First-principles data

r2SCAN+rVV10 gives MnZnTeSe (R3m) a ⟨V_Bader⟩(Zn) of 15.9 Å^3, a ⟨V_Bader⟩(Mn) of 16.0 Å^3, a ⟨V_Bader⟩(Te) of 39.6 Å^3 and a ⟨V_Bader⟩(Se) of 34.3 Å^3.